We ran transition-state theory on HSE06-D3(BJ)//r2SCAN+rVV10 on the reaction C3H4F3S* + H* → CF3C2H4SH at a full inhibitor layer of CF3C2H4SH (bound by CF3C2H4SH + OH* → C3H4SF3* + H2O; 3.3 per nm²) on amorphous HfO2 with 6.7 OH per nm² (1.19 nm² cell) (remark: r2SCAN+rVV10 missed its lab check on layers' densities and losses; one patch of a glass that a learned potential made) and found that its Arrhenius activation energy of desorption of the gaseous product (250 °C) is 1.41 eV and its log10 of the rate constant of desorption of the gaseous product in s⁻¹ (250 °C) is 4.8.
We ran transition-state theory on rev-vdW-DF2//r2SCAN+rVV10 on the reaction O-H* + NiCp2 → O-Ni(C5H5)* + CpH (NiCp2 = bis(cyclopentadienyl)nickel) on amorphous SiO2 with 4.1 OH per nm² (1.45 nm² cell, gas at 10 Pa) (remark: not checked against measurements; its electronic state is in doubt; one patch of a glass that a learned potential made; the reference surface relaxed to a lower form; the slab has a lower form) and found that its Arrhenius activation energy of desorption of the gaseous product (250 °C) is 0.60 eV and its log10 of the rate constant of desorption of the gaseous product in s⁻¹ (250 °C) is 10.8.